Computed values

Calculations on 2H-MoTe2 (P63/mmc) substitutionally doped with osmium to 5.4×10²⁰ cm⁻³ (4.17% of the molybdenum sites) (bulk layered crystal, periodic array of neutral dopants, at the undoped r2SCAN+rVV10 lattice, a competing form, site symmetry -6m2) with r2SCAN+rVV10 (remark: not checked against measurements) yield an energy relative to the preferred form with site symmetry mm2 of 0.31 eV, a mean nearest-neighbor distance of Os of 2.672 Å, a displacement of Os from the lattice site of 0.00 Å and a magnetic moment per dopant of 1.81 μB.